DFT results

Q: What does DFT (PBEsol) give for orthorhombic Ca3CdO4 in Cmmm, no. 65?
A: The static k value is 15.8.